With DFT (LDA), we obtain for a (100) slab of matlockite-type BaFCl (P4/nmm, no. 129) (6.6 Å thick film) an electron affinity of 1.50 eV.
Calculations on the (001) surface of MgO (Fm-3m) (10.4 Å film) with DFT-PBEsol yield an electron affinity of 1.27 eV. In experiments on MgO (rocksalt, Fm-3m), the electron affinity is 0.85 eV (300 K).
With DFT-PBE, we obtain for a (001) slab of argutite (GeO₂) (5.8 Å thick film) an electron affinity of 5.83 eV.
Calculations on a (110) slab of ordered Hf₀.₅Zr₀.₅O₂ (I4₁/a, no. 88) (7.1 Å thick film) with DFT (r2SCAN) yield an electron affinity of 1.90 eV.
Calculations on a (111) slab of cuprite-type Ag₂O (Pn3̄m, no. 224) (10.7 Å thick film) with DFT (r2SCAN) yield an electron affinity of 4.51 eV.
Calculations on a (112̄0) slab of ordered ZnSe₀.₅Te₀.₅ (R3m, no. 160) (4.1 Å thick film) with DFT (r2SCAN) yield an electron affinity of 2.95 eV.
With rVV10, we obtain for a two-dimensional structure of CrSiTe₃ (R3̄, no. 148) (2L) an electron affinity of 4.61 eV.
With PBEsol+D3(BJ), we obtain for a two-dimensional structure of SbBr₃ (C2/m, no. 12) (2L) an electron affinity of 4.34 eV.
With PBE+D3(BJ), we obtain for a (100) slab of BaCdPF (P4/nmm, no. 129) (6.6 Å thick film) an electron affinity of 2.75 eV.
Calculations on a (112̄0) slab of ScY₂AlO₆ (P6̄m2, no. 187) (5.3 Å thick film) with DFT-PBE yield an electron affinity of 1.94 eV.
With rev-vdW-DF2, we obtain for a two-dimensional structure of SnPtS₄ (P2/m, no. 10) (1 ML) an electron affinity of 5.07 eV.
Calculations on a (112̄0) slab of ordered HgS₀.₂Se₀.₈ (R3m, no. 160) (8.6 Å thick film) with DFT-PBEsol yield an electron affinity of 4.76 eV.